[r2SCAN+SOC] K2InNpO6 (space group Fm-3m): energy separation of the spin-split valence bands = 0.00 meV, linear spin-splitting coefficient for holes = 0.00 eV Å, energy separation of the spin-split conduction bands = 0.00 meV, k-linear conduction-band spin-splitting coefficient = 0.00 eV Å
[r2SCAN+SOC] RbCaSbBr6 (space group P312): energy separation of the spin-split valence bands = 32 meV, energy separation of the spin-split conduction bands = 330 meV
[r2SCAN+SOC] GeNb2O6 (space group R3m): energy separation of the spin-split valence bands = 4 meV, energy separation of the spin-split conduction bands = 24 meV
[r2SCAN+SOC] Mg10Si3O14(OH)4 (space group Pnnm): energy separation of the spin-split valence bands = 0.00 meV, linear spin-splitting coefficient for holes = 0.00 eV Å, energy separation of the spin-split conduction bands = 0.00 meV, k-linear conduction-band spin-splitting coefficient = 0.00 eV Å
[r2SCAN+SOC] Pb3Se2S (space group Immm): energy separation of the spin-split valence bands = 0.00 meV, linear spin-splitting coefficient for holes = 0.00 eV Å, energy separation of the spin-split conduction bands = 0.00 meV, k-linear conduction-band spin-splitting coefficient = 0.00 eV Å
[r2SCAN+SOC] Ca2P2S6 (space group C2/m): energy separation of the spin-split valence bands = 0.00 meV, linear spin-splitting coefficient for holes = 0.00 eV Å, energy separation of the spin-split conduction bands = 0.00 meV, k-linear conduction-band spin-splitting coefficient = 0.00 eV Å
[r2SCAN+SOC] C2H6O6Zn (space group P21/c): energy separation of the spin-split valence bands = 0.00 meV, linear spin-splitting coefficient for holes = 0.00 eV Å, energy separation of the spin-split conduction bands = 0.00 meV, k-linear conduction-band spin-splitting coefficient = 0.00 eV Å
[r2SCAN+SOC] CaCd5O6 (space group C2/m): energy separation of the spin-split valence bands = 0.00 meV, linear spin-splitting coefficient for holes = 0.00 eV Å, energy separation of the spin-split conduction bands = 0.00 meV, k-linear conduction-band spin-splitting coefficient = 0.00 eV Å
[r2SCAN+SOC] KB3SeO7 (space group P21/c): energy separation of the spin-split valence bands = 0.00 meV, linear spin-splitting coefficient for holes = 0.00 eV Å, energy separation of the spin-split conduction bands = 0.00 meV, k-linear conduction-band spin-splitting coefficient = 0.00 eV Å
[r2SCAN+SOC] CsInMo2O8 (space group P-3m1): energy separation of the spin-split valence bands = 0.00 meV, linear spin-splitting coefficient for holes = 0.00 eV Å, energy separation of the spin-split conduction bands = 0.00 meV, k-linear conduction-band spin-splitting coefficient = 0.00 eV Å
[r2SCAN+SOC] ordered Ba0.5Sr0.5Cl2 (space group R-3m): energy separation of the spin-split valence bands = 0.00 meV, linear spin-splitting coefficient for holes = 0.00 eV Å, energy separation of the spin-split conduction bands = 0.00 meV, k-linear conduction-band spin-splitting coefficient = 0.00 eV Å
[r2SCAN+SOC] Rb4OBrCl (space group Cmcm): energy separation of the spin-split valence bands = 0.00 meV, linear spin-splitting coefficient for holes = 0.00 eV Å, energy separation of the spin-split conduction bands = 0.00 meV, k-linear conduction-band spin-splitting coefficient = 0.00 eV Å
[r2SCAN+SOC] SrPaNbO6 (space group P-31c): energy separation of the spin-split valence bands = 0.00 meV, linear spin-splitting coefficient for holes = 0.00 eV Å, energy separation of the spin-split conduction bands = 0.00 meV, k-linear conduction-band spin-splitting coefficient = 0.00 eV Å
[r2SCAN+SOC] Cs3Sc2As3 (space group P21/m): energy separation of the spin-split valence bands = 0.00 meV, linear spin-splitting coefficient for holes = 0.00 eV Å, energy separation of the spin-split conduction bands = 0.00 meV, k-linear conduction-band spin-splitting coefficient = 0.00 eV Å
[r2SCAN+SOC] ordered W0.75Mo0.25Se2 (space group P-6m2): energy separation of the spin-split valence bands = 0.00 meV, energy separation of the spin-split conduction bands = 33 meV
[r2SCAN+SOC] Fr2ZrBr6 (space group Fm-3m): energy separation of the spin-split valence bands = 0.00 meV, linear spin-splitting coefficient for holes = 0.00 eV Å, energy separation of the spin-split conduction bands = 0.00 meV, k-linear conduction-band spin-splitting coefficient = 0.00 eV Å
[r2SCAN+SOC] Ca(BF4)2 (space group C2/m): energy separation of the spin-split valence bands = 0.00 meV, linear spin-splitting coefficient for holes = 0.00 eV Å, energy separation of the spin-split conduction bands = 0.00 meV, k-linear conduction-band spin-splitting coefficient = 0.00 eV Å
[r2SCAN+SOC] C10H17BN4O5 (space group P21): energy separation of the spin-split valence bands = 0.00 meV, energy separation of the spin-split conduction bands = 0.00 meV
[r2SCAN+SOC] RbPbLaCl6 (space group P-31c): energy separation of the spin-split valence bands = 0.00 meV, linear spin-splitting coefficient for holes = 0.00 eV Å, energy separation of the spin-split conduction bands = 0.00 meV, k-linear conduction-band spin-splitting coefficient = 0.00 eV Å
[r2SCAN+SOC] C24H16Cl4Hg2N6 (space group P-1): energy separation of the spin-split valence bands = 0.00 meV, linear spin-splitting coefficient for holes = 0.00 eV Å, energy separation of the spin-split conduction bands = 0.00 meV, k-linear conduction-band spin-splitting coefficient = 0.00 eV Å
[r2SCAN+SOC] CsRb2Tl3Br6 (space group C2/m): energy separation of the spin-split valence bands = 0.00 meV, linear spin-splitting coefficient for holes = 0.00 eV Å, energy separation of the spin-split conduction bands = 0.00 meV, k-linear conduction-band spin-splitting coefficient = 0.00 eV Å
[r2SCAN+SOC] C12H12O7 (space group P-1): energy separation of the spin-split valence bands = 0.00 meV, linear spin-splitting coefficient for holes = 0.00 eV Å, energy separation of the spin-split conduction bands = 0.00 meV, k-linear conduction-band spin-splitting coefficient = 0.00 eV Å
[r2SCAN+SOC] C11H19NO4 (space group P1): energy separation of the spin-split valence bands = 0.00 meV, energy separation of the spin-split conduction bands = 0.00 meV
[r2SCAN+SOC] C32H34N4O10 (space group P-1): energy separation of the spin-split valence bands = 0.00 meV, linear spin-splitting coefficient for holes = 0.00 eV Å, energy separation of the spin-split conduction bands = 0.00 meV, k-linear conduction-band spin-splitting coefficient = 0.00 eV Å